Calculated properties

Formula  Symmetry  Method  Result
Sc-Pt-Cd compound ScPtCd  I4mm, no. 107  DFT-r2SCAN  density 10.53 g/cm³; energy above competing phases 34 meV/atom; cohesive energy 4.44 eV/atom; states at Fermi level 0.29 per eV per atom
MgIn$_2$Se$_4$ (magnesium indium selenide)  R$\bar{3}$m, no. 166  DFT-r2SCAN  density 4.84 g/cm³; energy above competing phases -16 meV/atom; cohesive energy 3.31 eV/atom